Relaxed structures from a DFT study of the gas-phase oxidative addition IrH(CO)3 + Si2H6 → IrH(SiH3)2(CO)3

They can include metastable forms and fragments. Learned potentials proposed many of the starting structures.

A free molecule (3 C, 7 H, 1 Ir, 3 O and 2 Si atoms, singlet), relaxed in ωB97X-D3(BJ):
16
pbc="F F F"
Ir -0.008 -0.011 -0.018
C -1.584 1.06 0.256
O -2.487 1.716 0.463
C 1.714 -0.871 0.041
O 2.743 -1.345 0.122
C -0.688 -1 -1.576
O -1.08 -1.571 -2.476
H 0.554 0.805 1.268
Si -0.818 -1.583 1.676
H 0.299 -2.139 2.491
H -1.76 -0.931 2.627
H -1.542 -2.752 1.098
Si 0.99 1.834 -1.281
H 0.395 3.146 -0.901
H 2.456 1.94 -1.035
H 0.816 1.701 -2.756

A free molecule (3 C, 7 H, 1 Ir, 3 O and 2 Si atoms, singlet), relaxed in ωB97X-D3(BJ):
16
pbc="F F F"
Ir 0.272 -0.641 0.314
C -0.576 -1.757 1.696
O -1.091 -2.337 2.525
C 2.107 -1.354 0.247
O 3.189 -1.693 0.217
C -0.491 -1.415 -1.316
O -0.956 -1.78 -2.286
H 0.784 0.333 1.506
Si -1.658 0.826 0.443
H -1.993 1.414 -0.884
H -2.876 0.087 0.888
H -1.46 1.948 1.393
Si 1.049 1.265 -0.963
H 0.514 2.551 -0.443
H 2.536 1.375 -0.943
H 0.649 1.178 -2.396
